Simulation summary

We ran r2SCAN+U on BaSrCrO4 in P21/m and found that its nearest-neighbour Cr–O distance is 1.75 angstrom, its nearest-neighbour Sr–O distance is 2.48 angstrom and its nearest-neighbour Ba–O distance is 2.69 angstrom. When AlGe3Pd4Sr2 in P-4m2 is calculated with r2SCAN meta-GGA, the magnitude of the Al quadrupole coupling constant is 4.18 MHz and the highest zero-field quadrupole resonance frequency of the Al nuclei is 1.25 MHz.